an O vacancy with added F near the interface of amorphous SiO2 on amorphous InGaZnO4 (model 2), 0.5 Å into the amorphous InGaZnO4 from interface 1
functional: HSE06 hybrid DFT
remark: one site in one model; includes a wider rearrangement of the stack; a lower structure may be missing; not checked against measurements
binding energy (positive if bound) relative to a free F atom (Fermi level at the VBM of amorphous InGaZnO4): 3.12 eV
binding energy (positive if bound) relative to a free F atom (Fermi level at mid-gap of amorphous InGaZnO4): 4.43 eV
binding energy (positive if bound) relative to a free F atom (Fermi level at the CBM of amorphous InGaZnO4): 5.74 eV

gas-phase reaction AsH2Br → AsH2 + Br
functional: a collision-limit estimate on PBE0-D3(BJ)
remark: not checked against measurements
log10 of an upper bound on the high-pressure rate constant in s⁻¹ (200 °C): -12.4
log10 of an upper bound on the high-pressure rate constant in s⁻¹ (300 °C): -7.5
log10 of an upper bound on the high-pressure rate constant in s⁻¹ (400 °C): -4.0

elemental silicon-I, N$_{\mathrm{Si}}$-O$_{\mathrm{i}}$, charge 0, spin 1/2, about C1 symmetry, nucleus: Si with 4 Si at 2.35 to 2.36 Å, 3.74 Å from the atom with the most spin
functional: HSE06 hybrid DFT
net spin on the atom (in its Voronoi cell): 0.036 electrons
net s spin on the atom (in its PAW sphere): 0.004 electrons
net p spin on the atom (in its PAW sphere): 0.011 electrons
net d spin on the atom (in its PAW sphere): 0.002 electrons

gas-phase reaction MoBr3 → MoBr2 + Br
functional: ωB97M-V//PBE0-D3(BJ)
bond dissociation enthalpy at 298 K: 307.6 kJ/mol
Gibbs energy of reaction at 298 K and 1 bar: 267 kJ/mol
Gibbs energy of reaction at 500 K and 1 bar: 237 kJ/mol
Gibbs energy of reaction at 700 K and 1 bar: 208 kJ/mol